Computed values

monoclinic (P21/c) Hf0.5Zr0.5O2 with S on 3.12% of the anion sites, no applied stress, one SQS realization with cell contents Hf16Zr16O62S2
functional: HSE06
remark: not checked against measurements
mean optical permittivity: 4.61

tetragonal (P42/nmc) ZrO2 with Ca on 3.12% of the cation sites and compensating vacancies on 1.56% of the O sites, stress-free, one quasi-random Zr31CaO63 cell
functional: PBEsol
remark: not checked against measurements
mean optical permittivity: 5.51

ZrO2:Y,Ta (12.5 and 12.5 cat%, respectively) in the monoclinic P21/c phase, no applied stress, one SQS realization with cell contents Zr24Y4Ta4O64
functional: LDA
remark: not checked against measurements
mean optical permittivity: 5.29

tetragonal (P42/nmc) Hf0.5Zr0.5O2 co-doped with Al on 12.5% and Ti on 6.25% of the cation sites, with compensating vacancies on 3.12% of the O sites, no applied stress, one SQS realization with cell contents Hf13Zr13Al4Ti2O62
functional: r²SCAN
remark: not checked against measurements; the tetragonal cell is distorted, and is tetragonal only on average
mean optical permittivity: 4.64

Ba-doped, O-deficient tetragonal HfO2 (P42/nmc) with Ba on 3.12% of cation sites and compensating vacancies on 1.56% of O sites, coherent with the (001) plane of the polar phase at 0% biaxial strain, in its own most stable orientation, one SQS supercell (Hf31BaO63)
functional: r²SCAN
remark: not checked against measurements; the tetragonal cell is distorted, and is tetragonal only on average
mean optical permittivity: 4.68

tetragonal (P42/nmc) ZrO2 with S on 6.25% of the anion sites, fully relaxed Zr32O60S4 supercell
functional: PBEsol
remark: not checked against measurements; the tetragonal cell is distorted, and is tetragonal only on average
mean optical permittivity: 5.89

Sn-doped t-HfO2 (P42/nmc) with 6.25% cation substitution and 3.12% of O sites vacant, the vacancies left uncompensated, no applied stress, one SQS realization with cell contents Hf30Sn2O62
functional: PBEsol
remark: not checked against measurements; the tetragonal cell is distorted, and is tetragonal only on average; the cell is held, and may deform if free
mean optical permittivity: 5.34

tetragonal (P42/nmc) HfO2 with uncompensated O vacancies on 1.56% of the O sites, clamping: polar-phase (001) plane at 0% biaxial strain, orientation: lowest in energy for this phase, cell: Hf32O63
functional: PBEsol
remark: not checked against measurements
mean optical permittivity: 5.33

Y-substituted m-phase Hf0.25Zr0.75O2 (P21/c) with an Y cation fraction of 12.5% and a compensating O-vacancy fraction of 3.12%, no applied stress, one SQS realization with cell contents Zr21Hf7Y4O62
functional: HSE06
remark: not checked against measurements
mean optical permittivity: 4.31

Sc,F-codoped t-HfO2 (P42/nmc) with 3.12% Sc on the cation sublattice and 1.56% F on the anion sublattice, no applied stress, one SQS realization with cell contents Hf31ScO63F
functional: r²SCAN
remark: not checked against measurements; the tetragonal cell is distorted, and is tetragonal only on average
mean optical permittivity: 4.65

monoclinic (P21/c) ZrO2 with Ga on 6.25% of the cation sites, Sc on 6.25% of the cation sites and compensating vacancies on 3.12% of the O sites, stress-free, one quasi-random Zr28Ga2Sc2O62 cell
functional: r²SCAN
remark: not checked against measurements
mean optical permittivity: 4.73

HfO2 in the polar orthorhombic Pca2_1 structure with Y replacing 6.25% and Gd replacing 6.25% of the cations, charge-balanced by vacancies on 3.12% of the O sites, no applied stress, one SQS realization with cell contents Hf28Y2Gd2O62
functional: HSE06
remark: not checked against measurements
mean optical permittivity: 4.30

monoclinic (P21/c) HfO2 with Al on 6.25% of the cation sites and compensating vacancies on 1.56% of the O sites, stress-free, one quasi-random Hf30Al2O63 cell
functional: HSE06
remark: not checked against measurements
mean optical permittivity: 4.18

polar Pca2₁ ZrO2 containing Er on 12.5% of cation sites together with compensating O-site vacancies on 3.12% of O sites, no applied stress, one SQS realization with cell contents Zr28Er4O62
functional: LDA
remark: not checked against measurements; a more distorted form of the stress-free polar phase is lower
mean optical permittivity: 5.29

tetragonal (P42/nmc) HfO2 doped with 6.25 at.% Ti (cation basis), coherent with the (001) plane of the polar phase at -3% biaxial strain, in its own most stable orientation, one SQS supercell (Hf30Ti2O64)
functional: r2SCAN+rVV10
remark: not checked against measurements; the tetragonal cell is distorted, and is tetragonal only on average
mean optical permittivity: 4.79

ZrO2 in the polar orthorhombic Pca2_1 structure with La replacing 6.25% and Al replacing 6.25% of the cations, charge-balanced by vacancies on 3.12% of the O sites, no applied stress, one SQS realization with cell contents Zr28La2Al2O62
functional: PBEsol
remark: not checked against measurements; the polar phase is strongly distorted
mean optical permittivity: 5.29

Be-doped, O-deficient tetragonal Hf0.5Zr0.5O2 (P42/nmc) with Be on 3.12% of cation sites and compensating vacancies on 1.56% of O sites, no applied stress, one SQS realization with cell contents Zr16Hf15BeO63
functional: PBEsol
remark: not checked against measurements; the tetragonal cell is distorted, and is tetragonal only on average; the cell is held, and may deform if free
mean optical permittivity: 5.26

La,F-codoped t-HfO2 (P42/nmc) with 6.25% La on the cation sublattice and 3.12% F on the anion sublattice, no applied stress, one SQS realization with cell contents Hf30La2O62F2
functional: r²SCAN
remark: not checked against measurements; the tetragonal cell is distorted, and is tetragonal only on average
mean optical permittivity: 4.58

monoclinic (P21/c) ZrO2 with Ni on 9.38% of the cation sites and compensating vacancies on 4.69% of the O sites, stress-free, one quasi-random Zr29Ni3O61 cell
functional: r2SCAN+rVV10
remark: not checked against measurements
mean optical permittivity: 4.82

monoclinic (P21/c) Hf0.5Zr0.5O2 with Ge on 3.12% of the cation sites and Ti on 3.12% of the cation sites, stress-free, one quasi-random Hf15Zr15GeTiO64 cell
functional: LDA
remark: not checked against measurements
mean optical permittivity: 5.20

monoclinic (P21/c) ZrO2 with B on 6.25% of the cation sites and compensating vacancies on 1.56% of the O sites, stress-free, one quasi-random Zr30B2O63 cell
functional: HSE06
remark: not checked against measurements
mean optical permittivity: 4.36

monoclinic (P21/c) ZrO2 with Y on 3.12% of the cation sites and Nb on 3.12% of the cation sites, stress-free, one quasi-random Zr30YNbO64 cell
functional: PBEsol
remark: not checked against measurements
mean optical permittivity: 5.33

Pb-doped, O-deficient tetragonal Hf0.5Zr0.5O2 (P42/nmc) with Pb on 6.25% of cation sites and compensating vacancies on 3.12% of O sites, no applied stress, one SQS realization with cell contents Hf15Zr15Pb2O62
functional: HSE06
remark: not checked against measurements; the tetragonal cell is distorted, and is tetragonal only on average
mean optical permittivity: 4.62

Dy-substituted m-phase HfO2 (P21/c) with a Dy cation fraction of 18.8% and a compensating O-vacancy fraction of 4.69%, no applied stress, one SQS realization with cell contents Hf26Dy6O61
functional: r2SCAN+rVV10
remark: not checked against measurements
mean optical permittivity: 4.42

tetragonal (P42/nmc) Hf0.5Zr0.5O2 doped with 12.5 at.% Ti (cation basis), coherent with the (111) plane of the polar phase at 0% biaxial strain, in its own most stable orientation, one SQS supercell (Hf14Zr14Ti4O64)
functional: r2SCAN+rVV10
remark: not checked against measurements; the tetragonal cell is distorted, and is tetragonal only on average
mean optical permittivity: 5.05

Sc-doped, O-deficient tetragonal Hf0.5Zr0.5O2 (P42/nmc) with Sc on 6.25% of cation sites and compensating vacancies on 1.56% of O sites, coherent with the (111) plane of the polar phase at +3% biaxial strain, in its own most stable orientation, one SQS supercell (Hf15Zr15Sc2O63)
functional: r2SCAN+rVV10
remark: not checked against measurements; the tetragonal cell is distorted, and is tetragonal only on average
mean optical permittivity: 4.82

polar Pca2₁ HfO2 containing Ba on 6.25% of cation sites together with compensating O-site vacancies on 3.12% of O sites, no applied stress, one SQS realization with cell contents Hf30Ba2O62
functional: r2SCAN+rVV10
remark: not checked against measurements
mean optical permittivity: 4.69

tetragonal (P42/nmc) ZrO2 co-doped with Al on 12.5% and Si on 6.25% of the cation sites, with compensating vacancies on 3.12% of the O sites, no applied stress, one SQS realization with cell contents Zr26Al4Si2O62
functional: HSE06
remark: not checked against measurements
mean optical permittivity: 4.41

polar orthorhombic (Pca21) ZrO2 with Mg on 3.12% of the cation sites and Mo on 3.12% of the cation sites, no applied stress, one SQS realization with cell contents Zr30MgMoO64
functional: PBEsol
remark: not checked against measurements
mean optical permittivity: 5.62

polar Pca2₁ ZrO2 containing Gd on 12.5% of cation sites together with compensating O-site vacancies on 3.12% of O sites, no applied stress, one SQS realization with cell contents Zr28Gd4O62
functional: LDA
remark: not checked against measurements; a more distorted form of the stress-free polar phase is lower
mean optical permittivity: 5.30

monoclinic (P21/c) ZrO2 with Al on 6.25% of the cation sites and compensating vacancies on 1.56% of the O sites, stress-free, one quasi-random Zr30Al2O63 cell
functional: r²SCAN
remark: not checked against measurements
mean optical permittivity: 4.72

polar orthorhombic (Pca21) Hf0.5Zr0.5O2 with Y on 6.25% of the cation sites and compensating vacancies on 1.56% of the O sites, stress-free, one quasi-random Hf15Zr15Y2O63 cell
functional: r2SCAN+rVV10
remark: not checked against measurements
mean optical permittivity: 4.82